formula  system  theory  remark  energy of reactive adsorption from the gas phase, negative for exothermic adsorption [eV]
F2/Si(110):H, with each top-layer Si bonded to a single H  coverage 0.80 per nm², reacted: split into 2 × F (on Si), 1 F-F bond opened  HSE06-D3//r²SCAN+rVV10  not checked against measurements  -7.44
bis(N,N'-diisopropylacetamidinato)magnesium adsorbed on α-cristobalite SiO2(101) with 4.9 single silanols per nm²  coverage 0.61 per nm², reacted: MgC16H36N4 (with H2 from the surface, on O), 2 Mg-N bonds opened  RPBE-D3//r²SCAN+rVV10  the same calculation in r2SCAN+rVV10 missed its lab check; other products may be lower  -3.49
hydroxylated monoclinic HfO2(-111) (2.3 terminal OH and 2.3 bridging OH per nm²) with adsorbed PCl3  coverage 0.76 per nm², reacted: split into PCl2 (on Hf and O) and Cl (on Hf), 1 P-Cl bond opened  r²SCAN+rVV10  not checked against measurements; other products may be lower  -2.68